First-principles data

ZrIrP in Pnma, (100) surface, 6.5 Å film by HISS (remark: doubtful: it includes the strain energy of another functional's geometry) -> E_surf 2.58 J/m2
InBN2 in I-42d, #122 by r²SCAN -> theoretical widest DOS gap near the Fermi level E_F 2.211 eV, theoretical energy gap between occupied and unoccupied states 2.211 eV
MgZr2, (10-11)-oriented slab, around 14 angstroms thick, outermost magnesium swapped out for cadmium by GGA-PBEsol -> electronic DOS in a window of about ±0.2 eV centered on the Fermi energy 0.935 states/eV per atom
LaIrRhSnP in P4/nmm, #129 by r²SCAN -> unit cell dimension a 4.136 Å, unit-cell parameter c 11.02 Å